Q: What does rVV10 give for AlBN2 (space group Pmm2) (at 4.5 GPa)?
A: The atomic volume is 10.3 A^3/atom.

Q: What does LDA give for tetragonal La2RuAlO6 (space group P4/mmm) (at 16 GPa)?
A: The cell parameter a is 5.313 angstrom, the c-axis lattice parameter is 3.710 angstrom, the mass per unit volume is 7.958 g/cm³, the mean nearest-neighbour (NN) spacing is 1.988 angstrom, the shortest O–neighbor distance in the first coordination shell is 1.806 angstrom and the distance from O to its farthest first-shell neighbor is 1.951 angstrom.